According to HSE06 on r2SCAN geometries, Ge on P's site at the P core of the 30° Shockley partial in InP (F-43m) (Burgers vector 1/6⟨112⟩, line along ⟨110⟩, glide plane (111), core structure: glide set, with its core atoms paired along the line, one defect per 16.7 Å of line) (remark: the same calculation in r2SCAN missed its lab check in Si; includes the potential of a charged line, which depends on the cell) has a defect–dislocation binding energy at E$_{F}$ = E$_{V}$ + 0.55 eV, positive for attraction of 0.65 eV and a defect–dislocation binding energy at E$_{F}$ = E$_{V}$ + 1.29 eV, positive for attraction of 0.65 eV. At the r2SCAN-D4/SMD//B3LYP-D4 with no outer waters level, the aqueous conversion of [Fe(NH3)5(H2O)]³⁺ (octahedral, doublet) to [Fe(NH3)5(H2O)]³⁺ (octahedral, sextet) (remark: not checked against measurements) shows a standard ΔG at 25 °C of 1.2 kJ/mol. According to HSE06 on r2SCAN geometries, an O atom (bonded to 1 In and 2 Ga; 2.96 Å from the defect) at an O vacancy (charge 0; the missing O was bonded to 3 Ga; nearest metals Ga at 1.5 Å, Ga at 1.7 Å, Ga at 2.5 Å, In at 3.0 Å and Ga at 3.3 Å) in a-InGaO (In:Ga = 1:1) (remark: such values missed their lab check; a learned potential made the glass) has a ¹⁷O C_Q of 6.01 MHz. According to transition-state theory on optB88-vdW//r2SCAN+rVV10, the reaction O-H* + MoF6 → O-MoF5* + HF at a full inhibitor layer of (dimethylamino)trimethylsilane (bound by SiMe3(NMe2) + H* → SiC3H9* + C2H7N; 2.8 per nm²), less one molecule per cell, on amorphous SiO$_{2}$ with 4.1×10¹⁴ OH/cm² (1.45 nm² slab cell, gas phase at 10 Pa) (remark: not checked against measurements; one patch of a glass that a learned potential made; the slab has a lower form; with estimated vibrations) has a log10 of the net rate per site in s⁻¹ at 250 °C, for this reaction in the absence of competing ones of -6.1, a log10 of the net rate per site in s⁻¹ at 400 °C, for this reaction in the absence of competing ones of -4.8 and a log10 of the net rate per site in s⁻¹ at 550 °C, for this reaction in the absence of competing ones of -3.9. At the rev-vdW-DF2 level, SiH$_{2}$Br* dissociation to SiHBr* + H* at the (110) surface of molybdenum (remark: this method missed its lab check) shows a transition-state energy relative to the adsorbed reactant of 0.11 eV. According to rev-vdW-DF2//r2SCAN+rVV10, the reaction [C5H7O2]* + Mo(NMe2)4 → NMe2* + [C5H7O2]Mo(NMe2)3* (Mo(NMe2)4 = tetrakis(dimethylamido)molybdenum) at a full inhibitor layer of acetylacetone (enol) (bound by Hacac → C5H7O2* + ½ H2; 3.4 per nm²), less one molecule per cell, on bare TiN(100) (1.78 nm² cell) (remark: not checked against measurements; other bonds change too) has an adsorbed-product state energy with respect to the isolated reactants of 0.60 eV. At the PBEsol on r2SCAN geometries level, cobalt hopping between interstitial positions in hexagonal Ti (titanium) (P6$_{3}$/mmc) (remark: the same calculation in r2SCAN missed its lab check; a lower path may be missing) shows a maximum saddle-point energy along the path, referenced to the guest atom on a substitutional site of 0.77 eV. According to B2GP-PLYP-D3(BJ)//ωB97X-D3(BJ), the gas-phase reaction e + InCl$_{3}$(CO) → CO⁺ + InCl$_{3}$ + 2e (remark: not checked against measurements) has a thermodynamic threshold (T = 0 K) of 14.41 eV. According to r2SCAN, tungsten diffusion via vacancies in cubic NbC (niobium carbide) (Fm$\bar{3}$m) (Nb-site substitutional–vacancy pair, vacancy also on the Nb site) has a q$_{Bader}$(W) at the transition state of 1.59 e, a transition-state tungsten magnetic moment of 0.0 Bohr magnetons, a transition-state relaxation volume of 3.4 Å3 and a minimum W-C distance at the transition state of 2.07 angstrom. At the r2SCAN+rVV10 level, a CoAl(001)/BaTiO$_{3}$(001)/CoAl(001) capacitor (P4mm film, Co-terminated electrodes) under short-circuit boundary conditions (16 cation planes thick, ending in TiO2 below and BaO above, CsCl-type CoAl strained to fit the film, abrupt single-domain model, polarized away from the top interface, at the interface that the polarization points away from) (remark: not checked against measurements) shows an interfacial separation (outermost film cations to first electrode plane) of 2.32 angstrom, a vertical buckling in the electrode's terminating layer at the interface of 0.28 angstrom, an electrode Bader charge (half nearest the interface) of 0.62 e/nm², a Bader atomic charge averaged over the film's outermost O atoms of -1.27 e and a maximum protrusion of film oxygen beyond the film's outermost cations of 0.26 angstrom. According to DD-RSH-CAM, the point defect Au$_\text{C}$ in 4H-silicon carbide (P6$_{3}$mc) (site 2b, first coordination shell 4 × Si, average site–Si distance 1.88 Å) (remark: spin-orbit coupling matters here, and is left out; less sure for a partly filled d or f shell) has a triple donor level (3+/2+) above E$_{v}$ of 1.25 eV, a triple donor level (3+/2+) below E$_{c}$ of 2.08 eV, a double donor level (2+/+) above E$_{v}$ of 1.75 eV, a double donor level (2+/+) below E$_{c}$ of 1.59 eV, a donor level (+/0) above E$_{v}$ of 2.43 eV and a donor level (+/0) below E$_{c}$ of 0.91 eV. According to B2GP-PLYP-D3(BJ)//ωB97X-D3(BJ), the gas-phase dissociative ionization e⁻ + CF3Br → CF2Br + F⁺ + 2 e⁻ (remark: this method's mean absolute error is over its lab check's limit) has a thermodynamic threshold (T = 0 K) of 22.45 eV.